First-principles data

We ran WC on BaSr3F8 [R-3m] (-1% biaxial strain in the (0001) plane) (remark: doubtful) and found that its orientationally averaged effective hole mass (harmonic average) is 2.857 m0. When the calcium lead telluride CaPbTe2 [#123] (+0.8% biaxial strain in the (001) plane) is calculated with optB88-vdW (remark: doubtful), the orientationally averaged effective hole mass (harmonic average) is 0.189 m0.